DFT results

PdSe2O5 [#15] by r2SCAN+rVV10 => ρ_calc 4.98 g/cc, decomposition energy ΔEd (compound minus competing phases) -9 meV per atom, energy of cohesion 3.74 eV/atom
Li8Ti12B32F [#166] by DFT-r2SCAN => ρ_calc 3.37 g/cc, decomposition energy ΔEd (compound minus competing phases) 20 meV per atom, energy of cohesion 5.98 eV/atom, electronic density of states at the Fermi level N(EF) 0.11 per eV per atom
Ba3AcMnFeTi2O12 [#141] by DFT-r2SCAN => ρ_calc 6.87 g/cc, decomposition energy ΔEd (compound minus competing phases) 17 meV per atom, energy of cohesion 6.09 eV/atom
Nb4Pt5Sn5 [I-4] by DFT-r2SCAN => ρ_calc 10.67 g/cc, decomposition energy ΔEd (compound minus competing phases) -92 meV per atom, energy of cohesion 5.61 eV/atom